Simulation summary

1. non-polar orthorhombic (Pbcn) HfO2 with La on 3.12% of the cation sites and F on 1.56% of the anion sites, stress-free, one quasi-random Hf31LaO63F cell: r²SCAN+rVV10 (remark: not checked against measurements) calculated E$_{gap}$ (counting any defect levels) 5.3 eV